rhodium self-interstitial diffusing along the symmetrical Σ3 (112)[1-10] tilt boundary in CsCl-structured RhAl by PBEsol (remark: not checked against measurements) -> segregation energy from the same defect in bulk RhAl (negative if bound) -2.53 eV